First-principles data

According to SevenNet-0 (machine-learned potential), In2GaAlO6 (Cm) (remark: doubtful: the cell and its end members may not have kept one structure) has an energy relative to the composition-weighted average of Ga3AlO6 and In3AlO6 in their Cm forms of 18.75 meV/atom.